## Sc4As3Se in Cmmm, neutral As vacancy (site 1 of 2), 32-atom cell, from the pure elements
PET-MAD-S 1.6 (machine-learned potential) results
defect formation energy: 4.02 eV